PET-MAD-S 1.6 (machine-learned potential) predicts that rhombohedral CdZnSSe (R3m, no. 160) has a lowest ω$_{opt}$(Γ) (< 0 if imaginary) of 49.17 1/cm.
PET-OMAD-S (machine-learned potential) predicts that orthorhombic Pb$_{3}$Hf$_{3}$N$_{8}$ (Imm2, no. 44) has a lowest ω$_{opt}$(Γ) (< 0 if imaginary) of 36.41 1/cm.
MACE-MPA-0 (machine-learned potential) predicts that tetragonal HfCrC$_{2}$ (P4/mmm, no. 123) (remark: not the ground state) has a lowest ω$_{opt}$(Γ) (< 0 if imaginary) of -226.7 1/cm.
MACE-MPA-0 (machine-learned potential) gives orthorhombic RuCoH$_{3}$ (Cmcm, no. 63) a lowest ω$_{opt}$(Γ) (< 0 if imaginary) of -577.0 1/cm.
LDA gives thallium indium disulfide-II (+6.75% shear, axes [0001] and [11$\bar{2}$0]) a lowest ω$_{opt}$(Γ) (< 0 if imaginary) of 27.41 1/cm.
MACE-MPA-0 (machine-learned potential) gives orthorhombic SrHfMn$_{2}$Ga$_{10}$ (Pmmm, no. 47) a lowest ω$_{opt}$(Γ) (< 0 if imaginary) of 24.93 1/cm.
PET-OMat-S+D3(BJ) (machine-learned potential) gives trigonal In$_{8}$Te$_{2}$Se$_{3}$S$_{3}$ (P3m1, no. 156) a lowest ω$_{opt}$(Γ) (< 0 if imaginary) of 13.06 1/cm.
MACE-MPA-0 (machine-learned potential) gives orthorhombic HfZrGe$_{2}$O$_{8}$ (Pmmm, no. 47) a lowest ω$_{opt}$(Γ) (< 0 if imaginary) of 51.56 1/cm.
SevenNet-l3i5 (machine-learned potential) gives Sn₂NaAsBr₂ (P6̄m2) a lowest ω$_{opt}$(Γ) (< 0 if imaginary) of 24.71 1/cm.
MACE-MPA-0 (machine-learned potential) gives hexagonal Li$_{2}$MnV$_{3}$O$_{8}$ (P6$_{3}$mc, no. 186) a lowest ω$_{opt}$(Γ) (< 0 if imaginary) of -331.4 1/cm.
MACE-MPA-0 (machine-learned potential) gives orthorhombic Fe$_{3}$Co$_{2}$Mn (Cmmm, no. 65) a lowest ω$_{opt}$(Γ) (< 0 if imaginary) of 108.2 1/cm.
PBE+D3(BJ) gives hexagonal MoSeTe (P6$_{3}$mc, no. 186) (under biaxial strain of -0.8% in the (0001) plane) a lowest ω$_{opt}$(Γ) (< 0 if imaginary) of 31.82 1/cm.